In experiments on unstrained AlAs (F-43m), the band gap is 2.15 eV (300 K).
Task: estimate the HSE06 result for B8 AlAs (+2% axial strain along [0001] at fixed cross-section).
Answer: calculated electronic band gap 0.0 eV

Q: What does MS1 give for AuSbAs (P213) (at 1 GPa)?
A: The calculated electronic band gap is 0.0 eV.